| Crystal | Symmetry | Case | Method | Remark | Result |
|---|---|---|---|---|---|
| cubic GdLiRb2Cl6 | Fm-3m | - | PBE+U | - | maximum site-projected spin moment 6.850 μB |
| CuCrMnO4 | Imma | - | r2SCAN | - | magnetic moment per atom 0.86 Bohr magnetons per atom |
| TaNbN2 | Imm2 | - | PET-MAD-S 1.6+D3(BJ) (machine-learned potential) | - | isotropic shear modulus μ (Hill approximation) 231.0 GPa; Hill-averaged Young's modulus 551.1 GPa; Poisson's ratio from the Hill-averaged bulk and shear moduli 0.193; speed of sound (longitudinal, polycrystalline) 7.207 km/s; transverse acoustic velocity v_T in polycrystalline form 4.446 km/s; Debye temperature from elastic constants 662.2 K |
| orthorhombic Ir3TiO8 | Cmmm | -2% axial strain in the [001] direction | RPBE | doubtful: the average over energy may be far from the value at the Fermi level itself, and can even change the other way | DOS near E_F (about ±0.4 eV) 0.410 states/eV per atom |